First-principles data

According to r²SCAN+rVV10, the reaction HCl(g) → HCl(surface, split or whole) on initially bare amorphous InGaZnO4, after adsorbing 6.0 HCl per nm² (1.16 nm² cell) (remark: not checked against measurements; a rebuilt layer, which a real surface needn't reach; one patch of a glass that a learned potential made) has a mean reaction energy (from zero up to this coverage) of -1.95 eV and a mean reaction energy (from 3.4 per nm² up to this coverage) of -1.41 eV.
According to transition-state theory on ωB97M-V//r²SCAN+rVV10, the reaction O-H* + Hf(NO3)4 → O-Hf(NO3)3* + HNO3 at a full inhibitor layer of (dimethylamino)trimethylsilane (bound by SiMe3(NMe2) + H* → SiC3H9* + C2H7N; 2.8 per nm²), less one molecule per cell, on amorphous SiO2 with 4.1 OH per 100 Å² of surface (10 Pa gas pressure, 1.45 nm² cell) (remark: not checked against measurements; one patch of a glass that a learned potential made; the slab has a lower form; with estimated vibrations) has a log10 of the net rate per site in s⁻¹, ignoring competing reactions (150 °C) of 1.5, a log10 of the net rate per site in s⁻¹, ignoring competing reactions (250 °C) of 1.7 and a log10 of the net rate per site in s⁻¹, ignoring competing reactions (350 °C) of 1.7.
At the optB88-vdW//r²SCAN+rVV10 level, the reaction [C2H6N]* + MoCl5 → Cl* + [C2H6N]MoCl4* at a full inhibitor layer of (dimethylamino)trimethylsilane (bound by SiMe3(NMe2) → SiC3H9* + C2H6N*; 0.8 per nm²) on HfO2 (amorphous, bare surface) (1.19 nm² surface unit cell) (remark: not checked against measurements; one patch of a glass that a learned potential made) shows a reaction energy (from the separated reactants to the adsorbed products) of -3.21 eV and a reaction energy (from the separated reactants to the separated products) of -1.05 eV.
According to HSE06-D3(BJ)//r²SCAN+rVV10, the reaction AsH3(g) + H* → AsH2* + H2(g) (exchange with a surface group; the two bonds swap partners) at a surface Si atom on hydrogen-passivated silicon (111) surface (1.15 nm² surface cell) (remark: not checked against measurements) has an activation barrier (from the adsorbed state) of 1.98 eV, a transition-state energy (relative to the separated reactants) of 1.76 eV, a reverse barrier (from the adsorbed products) of 2.36 eV and an overall barrier (largest rise from any state to a later one, desorption included) of 1.98 eV.